DFT results

With r2SCAN, we obtain for Ce₂ONCl (space group P3m1) an average Bader charge of Ce of 1.93 e, an average Bader charge of O of -1.35 e, an average Bader charge of N of -1.68 e and an average Bader charge of Cl of -0.83 e.

With r2SCAN, we obtain for MoIr5Ga4 (space group P4/mmm) an average Bader charge of Mo of 0.98 e, an average Bader charge of Ir of -0.88 e and an average Bader charge of Ga of 0.86 e.

With r²SCAN+rVV10, we obtain for BaSrS₂ (space group P4/mmm) an average Bader charge of Ba of 1.44 e, an average Bader charge of Sr of 1.55 e and an average Bader charge of S of -1.49 e.

Calculations on AgGaCr2O8·2H2O (space group P-1) with r2SCAN yield an average Bader charge of Ag of 0.84 e, an average Bader charge of Ga of 2.10 e, an average Bader charge of Cr of 2.20 e, an average Bader charge of O of -1.00 e and an average Bader charge of H of 0.66 e.

Calculations on SrCu₂As₂ (space group I4/mmm) with r2SCAN yield an average Bader charge of Sr of 1.43 e, an average Bader charge of Cu of 0.13 e and an average Bader charge of As of -0.84 e.

Calculations on RhAu2Zn6 (space group C2/m) with r2SCAN yield an average Bader charge of Rh of -0.73 e, an average Bader charge of Au of -0.67 e and an average Bader charge of Zn of 0.35 e.

Calculations on Cu₃O₂(SO₄) (space group P2₁) with r²SCAN+U yield an average Bader charge of Cu of 1.22 e, an average Bader charge of S of 4.04 e and an average Bader charge of O of -1.29 e.

Calculations on Hf₅MoN₆ (space group C2/m) with r2SCAN yield an average Bader charge of Hf of 2.11 e, an average Bader charge of Mo of 1.07 e and an average Bader charge of N of -1.94 e.

With r2SCAN, we obtain for Pu₄Sb₂AsN₂ (space group C2/m) an average Bader charge of Pu of 1.63 e, an average Bader charge of Sb of -1.10 e, an average Bader charge of As of -1.27 e and an average Bader charge of N of -1.53 e.

Calculations on C₆H₈NO₃P (space group P2₁) with r²SCAN+rVV10 yield an average Bader charge of C of -0.08 e, an average Bader charge of H of 0.33 e, an average Bader charge of P of 3.69 e, an average Bader charge of O of -1.51 e and an average Bader charge of N of -1.26 e.

Calculations on Ag₅Zn₆Al (space group C2/m) with r2SCAN yield an average Bader charge of Ag of -0.30 e, an average Bader charge of Zn of 0.09 e and an average Bader charge of Al of 0.95 e.

With r2SCAN, we obtain for La₃Pt₂Sn₃ (space group Cmcm) an average Bader charge of La of 1.49 e, an average Bader charge of Pt of -1.55 e and an average Bader charge of Sn of -0.46 e.